Simulation summary

In3Te4 (R-3m), geometry optimized at the r²SCAN level by LAK (remark: without dispersion, so weakly bound layers or chains may lie too far apart) -> a-axis ρ₀λ figure of merit in the constant-mean-free-path approximation 30.9 ×10⁻¹⁶ Ω m², c-axis ρ₀λ figure of merit in the constant-mean-free-path approximation 221 ×10⁻¹⁶ Ω m², resistivity-mean free path product ρλ in the constant-λ approximation (from the orientationally averaged conductivity) 43.4 ×10⁻¹⁶ Ω m²
B2 AuLu, geometry optimized at the r²SCAN level by PBEsol -> ρλ at constant λ 11.5 ×10⁻¹⁶ Ω m²
body-centered cubic Ta by PBEsol (remark: not checked against measurements) -> ρλ at constant λ 4.12 ×10⁻¹⁶ Ω m²
hexagonal B2Nb by TASK (remark: not checked against measurements) -> a-axis ρ₀λ figure of merit in the constant-mean-free-path approximation 6.24 ×10⁻¹⁶ Ω m², c-axis ρ₀λ figure of merit in the constant-mean-free-path approximation 5.88 ×10⁻¹⁶ Ω m², directionally averaged resistivity–mean free path product, constant-λ approximation 6.12 ×10⁻¹⁶ Ω m²